## 1T-platinum ditelluride (11-20) surface, 4.1 Å slab
MACE-MPA-0 (machine-learned potential) results
surface energy: 0.5 J/m2

## MnCoSn2 (110) surface (space group Fm-3m), 8.9 Å slab
DFT (PBEsol) results
remark: not the ground state
surface energy: 0.4 J/m2

## Li3Al2GaO6 (space group P31m), (10-10) surface, 9.3 Å film
PW91 results
remark: doubtful: it includes the strain energy of another functional's geometry
surface energy: 1.1 J/m2

## Rb3Bi (space group P63/mmc), (0001) surface, 17.4 Å film
r2SCAN meta-GGA results
remark: doubtful: it includes the strain energy of another functional's geometry
surface energy: 0.2 J/m2

## AgCdIn (110) surface (space group Fmmm), 7.0 Å slab
DFT-LDA results
surface energy: 0.8 J/m2

## Sc2OSSe (11-20) surface (space group P6_3mc), 3.6 Å slab
DFT-LDA results
remark: doubtful: it includes the strain energy of another functional's geometry
surface energy: 0.9 J/m2

## chalcopyrite copper indium sulfide (110) surface, 3.9 Å slab
PET-MAD-S 1.6+D3(BJ) (machine-learned potential) results
surface energy: 0.6 J/m2

## HfTaSi (space group Fmmm), (110) surface, 6.7 Å film
MACE-MPA-0 (machine-learned potential) results
surface energy: 2.1 J/m2

## GeTe (germanium monotelluride) (space group Pnma), (100) face, 6.0 Å slab
DFT (PBE) results
surface energy: 0.1 J/m2

## CoCuAl (100) surface (space group I4mm), 5.7 Å slab
r2SCAN meta-GGA results
remark: doubtful: it includes the strain energy of another functional's geometry
surface energy: 2.3 J/m2

## rutile TiO2 (space group P42/mnm), (101) surface, 5.0 Å film
DFT-LDA results
remark: doubtful: it includes the strain energy of another functional's geometry
surface energy: 1.2 J/m2
observed: TiO2 (rutile, P42/mnm): mean surface energy 2.2 J/m² (surface enthalpy)

## BeCd2SSe2 (010) surface (space group Imm2), 18.4 Å slab
DFT (PBEsol) results
remark: doubtful: it includes the strain energy of another functional's geometry
surface energy: 0.4 J/m2

## TiNiSi2 (100) surface (space group Pmn2_1), 5.7 Å slab
DFT (PBE) results
surface energy: 1.4 J/m2

## TlBiSe2 (thallium bismuth selenide) (space group R-3m), (11-20) face, 10.8 Å slab
MACE-MPA-0 (machine-learned potential) results
surface energy: 0.3 J/m2

## rock salt hafnium mononitride (001) surface, 13.6 Å slab
DFT (PBEsol) results
surface energy: 1.7 J/m2

## NiAgAl2 (010) surface (space group C2/m), 4.3 Å slab
EAM (force field) results
surface energy: 1.3 J/m2

## TaNb2C3 (10-10) surface (space group P-3m1), 5.4 Å slab
DFT (PBE) results
remark: doubtful: it includes the strain energy of another functional's geometry
surface energy: 3.2 J/m2

## WGe2 (tungsten digermanide) (space group I4/mmm), (100) face, 8.3 Å slab
r2SCAN meta-GGA results
surface energy: 2.0 J/m2

## B1 hafnium monocarbide (001) surface, 11.4 Å slab
PET-OMAD-S (machine-learned potential) results
surface energy: 1.9 J/m2
observed: HfC (phase not stated): mean surface energy 2.13 J/m² (1723 K, multiphase equilibrium)

## Ti2Mo2CN3 (space group Imm2), (100) surface, 7.2 Å film
DFT-LDA results
remark: doubtful: it includes the strain energy of another functional's geometry
surface energy: 3.1 J/m2

## Ta2NbN3 (010) surface (space group Amm2), 8.8 Å slab
DFT (PBE) results
remark: doubtful: it includes the strain energy of another functional's geometry
surface energy: 3.1 J/m2

## alpha-LiAlO2 (space group R-3m), (11-20) surface, 8.5 Å film
PBEsol+D3(BJ) results
remark: doubtful: it includes the strain energy of another functional's geometry
surface energy: 2.9 J/m2

## ZnO (zinc(II) oxide) (space group P4_2/mnm), (100) face, 8.3 Å slab
PET-OMat-S+D3(BJ) (machine-learned potential) results
surface energy: 0.8 J/m2

## ordered Ge0.5Sn0.5O2 (100) surface (space group Cmmm), 13.1 Å slab
revPBE+D3 results
remark: doubtful: it includes the strain energy of another functional's geometry
surface energy: 1.3 J/m2